triclinic Al<sub>8</sub>In<sub>3</sub>MoSb<sub>12</sub> in P1 was studied in r2SCAN+rVV10, where its density equals 4.80 g/cm^3, its energy relative to the most stable decomposition products equals 119 meV per atom and its cohesive energy E<sub>c</sub> equals 3.32 eV atom⁻¹.

rhombohedral FeMnBiSrO<sub>6</sub> in R3 was studied in r2SCAN+U+rVV10, where its density equals 7.23 g/cm^3 and its energy relative to the most stable decomposition products equals 0 meV per atom.